Simulation summary

Compound; Case; Functional; Remark; Molecular adsorption energy (negative if bound) [eV]
pristine Ru(0001); "tetrakis(dimethylamido)hafnium adsorbed on a full inhibitor layer of acetic acid (bound by AcOH → C2H3O2* + ½ H2; 7.6 per nm²), less one molecule per cell,, surface cell area 1.57 nm²"; rev-vdW-DF2//r²SCAN+rVV10; not checked against measurements; -0.51
methylated amorphous SiO2 (a model of SiOCH), with 2.8 Si-CH3 and 1.4 OH per nm²; "RuO4 adsorbed on a full inhibitor layer of pivalic acid (bound by tBuCOOH + OH* → C5H9O2* + H2O; 0.7 per nm²), 1.45 nm² cell"; ωB97M-V//r²SCAN+rVV10; "not checked against measurements; one patch of a glass that a learned potential made; the slab may have a lower form"; -0.60
pristine W(110); "WCl5 adsorbed on a full inhibitor layer of bis(dimethylamino)dimethylsilane (bound by SiMe2(NMe2)2 → SiC4H12N* + C2H6N*; 1.3 per nm²), surface cell area 1.48 nm²"; r²SCAN+rVV10; "not checked against measurements; it binds more strongly between the inhibitors; the adsorbed precursor is ionized, so this holds only at about one per cell"; -1.48
amorphous Al2O3 with 7.2×10¹⁴ OH/cm²; "MoF6 adsorbed on a full inhibitor layer of acetic acid (bound by AcOH + OH* → C2H3O2* + H2O; 5.4 per nm²), surface cell area 1.11 nm²"; HSE06-D3(BJ)//r²SCAN+rVV10; "not checked against measurements; one patch of a glass that a learned potential made; the reference layer relaxed to a lower form; the slab has a lower form"; -0.38
a-Si3N4 with an areal density of 4.3 per nm² for NH2 and 4.3 per nm² for NH; "H2 adsorbed on a full inhibitor layer of acetic acid (bound by AcOH + NH2* → C2H3O2* + NH3; 4.3 per nm²), surface cell area 1.16 nm²"; rev-vdW-DF2//r²SCAN+rVV10; "r2SCAN+rVV10 missed its lab check on layers' densities and losses; one patch of a glass that a learned potential made; the slab has a lower form"; -0.10
bare TiN(100) surface; methanesulfonic acid adsorbed, surface cell area 1.16 nm²; RPBE//r²SCAN+rVV10; not checked against measurements; 0.14